clean Ru(0001) surface, reaction [C4H7O]* + HfCp2Me2 → Me* + [C4H7O]Hf(C5H5)2Me* (HfCp2Me2 = bis(cyclopentadienyl)dimethylhafnium) at a full inhibitor layer of butanal (bound by butanal → C4H7O* + ½ H2; 3.8 per nm²), less one molecule per cell,, at a gas pressure of 10 Pa, in a 1.57 nm² simulation cell
functional: transition-state theory on optB88-vdW//r2SCAN+rVV10
remark: not checked against measurements; from a constrained structure, not a true saddle; with estimated vibrations
base-10 logarithm of the unimolecular rate constant from the adsorbed state in s⁻¹ at 250 °C: 10.9

non-crystalline SiO2 with 4.1 surface OH groups per square nanometer, reaction Co(CO)3(NO) → Co(CO)2(NO)* + CO at a full inhibitor layer of (dimethylamino)trimethylsilane (bound by SiMe3(NMe2) + H* → SiC3H9* + C2H7N; 2.8 per nm²), less one molecule per cell,, 1.45 nm² surface unit cell
functional: r2SCAN+rVV10
remark: not checked against measurements; from a constrained structure, not a true saddle; one patch of a glass that a learned potential made; the slab has a lower form
E_TS relative to the separated reactants: 1.12 eV
reaction barrier from the adsorbed state: 1.73 eV
TS energy on the inhibited surface relative to that on the uninhibited surface, each at its best site: 0.23 eV

clean Cu(111) surface, reaction C4H3S* + H2O → thiophene + OH* at a full inhibitor layer of thiophene (bound by thiophene → C4H3S* + ½ H2; 4.7 per nm²), at a gas pressure of 10 Pa, in a 1.48 nm² simulation cell
functional: transition-state theory on r2SCAN+rVV10
remark: this method missed its lab check on layers' densities and losses; a higher saddle may lie on the way; includes a rearrangement of the surface; other bonds change too; the loss may only thin the layer; the reference surface relaxed to a lower form; the surface rearranged as it relaxed
log10 of the net turnover frequency in s⁻¹ at 150 °C, neglecting competing reactions: -5.7
log10 of the net turnover frequency in s⁻¹ at 250 °C, neglecting competing reactions: -4.5
log10 of the net turnover frequency in s⁻¹ at 350 °C, neglecting competing reactions: -3.6
log10 of the net turnover frequency in s⁻¹ at 450 °C, neglecting competing reactions: -3.0

bare TiN(100), reaction Ru(acac)2(CO)2 → C12H13O6Ru* + H* (by C-H scission, with the H going to the surface's N; Ru(acac)2(CO)2 = bis(acetylacetonato)dicarbonylruthenium) at a full inhibitor layer of butanethiol (bound by BuSH → C4H9S* + ½ H2; 5.6 per nm²), less one molecule per cell,, 1.78 nm² cell
functional: rev-vdW-DF2//r2SCAN+rVV10
remark: not checked against measurements; from a constrained structure, not a true saddle; the reference layer relaxed to a lower form
E_TS relative to the separated reactants: 4.52 eV
TS energy on the inhibited surface relative to that on the uninhibited surface, each at its best site: 6.05 eV

amorphous HfO2 with 6.7 OH per nm², full inhibitor layer of benzoic acid (bound by PhCOOH + OH* → C7H5O2* + H2O), 1.19 nm² cell, 5.0 molecules per nm²
functional: optB88-vdW//r2SCAN+rVV10
remark: r2SCAN+rVV10 missed its lab check on layers' densities and losses; one patch of a glass that a learned potential made
average reaction energy per molecule: -0.74 eV

clean Mo(110) surface, reaction MoCl5 → MoCl4* + Cl* at a full inhibitor layer of (dimethylamino)dimethyl(octyl)silane (bound by SiMe2(nOct)(NMe2) → SiC12H28N* + ½ H2; 2.6 per nm²), at a gas pressure of 10 Pa, in a 1.54 nm² simulation cell
functional: transition-state theory on optB88-vdW//r2SCAN+rVV10
remark: not checked against measurements; a product has no bond to the surface, and might desorb; each molecule is taken to wait as the bound ion; from a constrained structure, not a true saddle; the adsorbed precursor is ionized, so this holds only at about one per cell; the product can fall back, so it assumes a further step that takes 1 s; with estimated vibrations
log10 of the net turnover frequency in s⁻¹ at 250 °C, neglecting competing reactions: -4.2
log10 of the net turnover frequency in s⁻¹ at 400 °C, neglecting competing reactions: -0.6
log10 of the net turnover frequency in s⁻¹ at 550 °C, neglecting competing reactions: 0.6

clean W(110) surface, reaction Hf(NMe2)4 → Hf(NMe2)3* + NMe2* (Hf(NMe2)4 = tetrakis(dimethylamido)hafnium) at a full inhibitor layer of butyltrihydroxysilane (bound by Si(nBu)(OH)3 → SiC4H11O3* + ½ H2; 5.4 per nm²), at a gas pressure of 10 Pa, in a 1.48 nm² simulation cell
functional: transition-state theory on optB88-vdW//r2SCAN+rVV10
remark: not checked against measurements; a surface atom is drawn up, over an unknown barrier; from a constrained structure, not a true saddle; its electronic state is in doubt; with estimated vibrations
base-10 logarithm of the unimolecular rate constant from the adsorbed state in s⁻¹ at 250 °C: -114.8